At the r2SCAN level, an In atom (bonded to 5 O; to 6 O without the defect; 3.11 Å from the defect) at interstitial H (charge +1; as a hydroxyl; nearest metals In at 2.6 Å, In at 2.7 Å, Zn at 2.8 Å, Zn at 3.0 Å and In at 3.1 Å) in low-density a-InGaZnO4 (ρ = 5.53 g/cm³) (remark: such values missed their lab check, which had only other elements; a learned potential made the glass) shows a ¹¹⁵In quadrupolar coupling constant C_Q of 245 MHz and an EFG asymmetry parameter η of 0.28.
At the PBE0-D3(BJ)//ωB97X-D3(BJ) level, the gas-phase dissociative electron attachment e⁻ + SnCl(OMe) → SnCl⁻ + OCH3 (remark: not checked against measurements) shows a minimum energy thermochemically required for the reaction at 0 K of 1.89 eV.
According to rev-vdW-DF2, CH3C-covered Si-terminated C54-TiSi2(111) (1.36 nm² cell) (remark: not checked against measurements; the surface itself rearranges) has an E_form per adsorbate (mean, 7.3 nm⁻², reference states CH4(g), H2(g)) of 1.99 eV, an E_form per adsorbate (mean, 9.5 nm⁻², reference states CH4(g), H2(g)) of 2.20 eV and an E_form per adsorbate (mean, 11.0 nm⁻², reference states CH4(g), H2(g)) of 2.48 eV.
At the HSE06 level, bismuth replacing indium in c-indium oxide (in its lowest form at each charge) (remark: the supercell may bias an open shell's anisotropy; not checked against measurements) shows a minimum dE_f/dε over defect orientations for biaxial tensile strain in the (001) plane, q = +1, E_F at the VBM of -70 meV/%, a biaxial strain coefficient of the defect formation energy ((001) plane, tensile positive), highest value over all orientations, charge state +1, Fermi energy at the valence-band edge of -67 meV/%, a strain sensitivity of the defect formation energy under [110] uniaxial tensile stress, signed minimum over orientations (q = +1, Fermi level at VBM) of -27 meV/% and a maximum strain derivative of the defect formation energy over orientations, uniaxial tension along [110], charge state +1, Fermi level at the VBM of -18 meV/%.
According to ωB97M-V//ωB97X-D3(BJ), the gas-phase ion-pair formation e⁻ + V(OMe)4 → V(OMe)3⁺ + OCH3⁻ + e⁻ (remark: not checked against measurements) has a minimum energy thermochemically required for the reaction at 0 K of 8.64 eV.
According to DLPNO-CCSD(T)/CBS//B3LYP-D4 plus ωB97M-V/SMD solvation, the splitting of the BF2-OSi(OH)3 cluster (borosilicate glass model) at its B-O linkage by F⁻ in aqueous medium (3 further explicit waters, etchant at 1 mol/L, associative path) (remark: this method missed its lab check; the change with temperature is unreliable; a lower path may exist) has a common logarithm of the transition-state theory (TST) rate per bond per second in 1 molar etchant at 80 °C of -7.3.
According to rev-vdW-DF2//r²SCAN+rVV10, the reaction O-SiHMe(OEt)* + H2O → O-SiHMe(OH)* + EtOH (co-reactant's ligand exchange; following O-H* + SiHMe(OEt)2 → O-SiHMe(OEt)* + EtOH; the grafted Si is bonded to one O of the surface) on amorphous SiO2 with 4.1 OH groups per square nanometer (1.45 nm² cell) (remark: r2SCAN+rVV10 missed its lab check on barriers; one patch of a glass that a learned potential made) has a forward reaction barrier from the adsorbed state of 0.95 eV, a saddle-point energy relative to the separated reactants of 0.50 eV and a reverse barrier from the adsorbed products of 0.65 eV.
According to r²SCAN+rVV10, an antiparallel bilayer of HfSe2 on GaSe with its upper layer shifted 1/6 of the cell's long diagonal from AbbA AcB stacking (sites lettered from the bottom, anions in capitals, strained to a common lattice, AbbA BaC is at 1/3) (remark: not checked against measurements) has a ΔE vs. AbbA BaC stacking of 36.96 meV per unit cell, an interlayer gap Δz between the interfacial atomic planes of 3.583 Å and a potential step ΔV (upper minus lower vacuum) of -70.3 mV.
At the HSE06-D3(BJ)//r²SCAN+rVV10 level, MoCl5 adsorbed on a full inhibitor layer of pinacolborane (bound by HBpin + H* → BC6H12O2* + H2; 1.7 per nm²), less one molecule per cell, on amorphous Si3N4 with surface densities of 4.3 NH2 and 4.3 NH per nm² (1.16 nm² cell) (remark: not checked against measurements; one patch of a glass that a learned potential made; the slab has a lower form) shows a molecular adsorption energy, E(surface + molecule) − E(surface) − E(molecule) of -1.67 eV.
At the LAK on r²SCAN geometries level, B-substituted 4H-SiC (P63mc, 2.08% of C atoms replaced, dopant density 1.0×10²¹ cm⁻³) (periodic array of neutral dopants, site beside 4 Si (quasi-cubic), at the undoped r2SCAN lattice, site symmetry 3m, no spin-orbit coupling) (remark: not checked against measurements; another form is close in energy, and other methods may prefer it; one dopant per cell can't show mixed charge states) shows a free-hole-to-acceptor ratio p/N_A of 1.
According to vdW-DF2, Cr(CO)6/NiSi(010), clean surface, Pnma setting (b shortest) (coverage 0.89 per nm², intact) (remark: not checked against measurements; the thin slab distorts; the surface is metastable, as it has a lower form; at best metastable, as a reacted form is lower in r2SCAN+rVV10) has an adsorption energy (negative if bound) of -0.22 eV.
According to r²SCAN+rVV10, (Mg, Ta)-codoped w-AlN with Mg on 8.33% and Ta on 4.17% of cation sites (stress-free, one quasi-random Al42Mg4Ta2N48 cell) has a V per cation of 21.36 Å^3, a lattice parameter ratio c/a of 1.591 and a mean u parameter of 0.3831.
At the r²SCAN + Boltzmann transport with a constant mean free path level, tetragonal Nb5Ba2O9 [#123] (r2SCAN structure) (remark: not checked against measurements) shows a transverse Lorentz-force magnetoresistance Δρ/ρ (mean over three axes, B × MFP = 100 T nm) of 0.73 %, a transverse Lorentz-force magnetoresistance Δρ/ρ (mean over three axes, B × MFP = 1000 T nm) of 50 %, an orbital magnetoresistance with field parallel to current (average of three axes, B times mean free path = 100 T nm) of 0.052 % and an orbital magnetoresistance with field parallel to current (average of three axes, B times mean free path = 1000 T nm) of 0.55 %.
At the HISS level, nitrogen incorporated in place of oxygen in an amorphous oxide of In, Ga and Zn in the atomic ratio 4:2:3 (at an O site originally bonded to Ga at 1.88 Å, Zn at 2.05 Å, Zn at 2.06 Å, In at 2.41 Å, Fermi level at the conduction band minimum, against ½N2 and ½O2) (remark: a learned potential made the glass; not checked against measurements, and a related check on crystals missed; a single hole may be bound too weakly; one site in one model) shows an E^f (q = 0) of 4.86 eV.
According to RPBE ΔSCF on r²SCAN+rVV10 geometries, a surface Ru atom (bonded to 2 H and 9 Ru, and to 2 C of the adsorbate; 0.2 Å above the adsorbate-free surface's top heavy atom) beside reacted C2H2 (turned into C2H3 (with H from the slab, on Ru)) on Ru(0001) surface with a monolayer of hydrogen adsorbed at fcc hollow sites (coverage 0.99 per nm²) (remark: other products may be lower) has a Ru 3d5/2 binding energy (referenced to the Fermi level, calibrated to one measured line) of 280.00 eV and a Ru 3d5/2 binding energy shift relative to the substrate peak of 0.00 eV.
At the ωB97M-V//ωB97X-D3(BJ) level, the gas-phase dissociation PhNHMe⁺ → Ph⁺ + NHMe (parent molecule: N-methylaniline) (remark: not checked against measurements) shows an energy change on dissociation at 0 K of 5.07 eV.
According to PBE0-D3(BJ)//ωB97X-D3(BJ), the gas-phase dissociative electron attachment e⁻ + InF3(NCMe) → InF2(NCMe) + F⁻ (NCMe: acetonitrile) (remark: not checked against measurements) has a minimum energy thermochemically required for the reaction at 0 K of 1.40 eV.
According to PBEsol on r²SCAN+rVV10 geometries, a rutile TiO2 supercell (8 formula units) containing 2 interstitial H plus 2 Sc substituting for Ti (lowest arrangement found, stress-free, space group P1, the ideal rutile cell's axes a ≤ b) (remark: not checked against measurements) has an average Born effective charge of O along the a axis of -2.64 e, an average Born dynamical charge of O along b of -2.65 e, a mean Born effective charge Z*_cc of O of -3.06 e, an average Born effective charge of H along the a axis of 0.92 e, an average Born dynamical charge of H along b of 0.55 e and a mean Born effective charge Z*_cc of H of 0.36 e.
According to r2SCAN, F on O's site in ferroelectric LiTaO3 [R3c] has a nearest-neighbour F–Li distance, charge state +1 of 2.07 Å, a displacement of F from the lattice site in charge state +1 of 0.08 Å, a nearest-neighbour F–Li distance, charge state 0 of 2.02 Å and a displacement of F from the lattice site in charge state 0 of 0.09 Å.
At the DD-PBE0 on HSE06 geometries level, copper replacing hafnium in monoclinic hafnium oxide [#14] (charge +1, spin 1, about C1 symmetry, nucleus: Cu with 4 O at 1.80 to 1.84 Å, part of the defect, 1.84 Å from the atom with the most spin) (remark: a lower, rearranged state exists; the ground state is unsure) shows a net unpaired spin inside the atomic Voronoi polyhedron of 0.009 electrons.
At the HSE06-D3(BJ)//r²SCAN+rVV10 level, the reaction GaCl3(g) → GaCl2* + Cl* (dissociative adsorption; GaCl2 goes to the P atom and Cl to the In atom) at the two atoms of one dimer (bare In and bare P) on clean mixed-dimer InP(001)-(2×4) surface (2.77 nm² cell) (remark: r2SCAN+rVV10 missed its lab check on barriers; the saddle may be that of another motion) shows a forward reaction barrier from the adsorbed state of 0.38 eV, a saddle-point energy relative to the separated reactants of -1.89 eV, an E_a,rev of 0.01 eV and a max(E_j − E_i) over all states i and later states j of the reaction path of 0.38 eV.
At the r2SCAN level, Mg/Ta co-doped rocksalt AlN with 33.3% Mg and 16.7% Ta on the cation sites (stress-free, one quasi-random Al24Mg16Ta8N48 cell) (remark: not checked against measurements) shows an a-axis lattice constant of 4.219 Å.
According to PBE0-D3(BJ), the gas-phase reaction ZrCl3(OEt) → ZrCl2(OEt) + Cl has a R(Zr-Cl_LG) in the reactant, LG = leaving group of 2.344 Å, a summed Wiberg-Mayer bond order to the departing ligand of 0.98, a relaxed force constant of the bond that breaks of 229 N/m, a net Bader charge on the leaving group in the reactant of -0.64 e and an unrelaxed electronic dissociation energy of 514 kJ mol⁻¹.
According to CCSD(T)//ωB97X-D3(BJ), gaseous GaH(NH2) (name: amidohydridogallium) (remark: not checked against measurements) has a vertical IP of 7.96 eV, an adiabatic ionization potential of 6.81 eV, a vertical electron affinity (VEA) of 0.80 eV, an EA_ad of 1.22 eV and an anion VDE of 1.58 eV.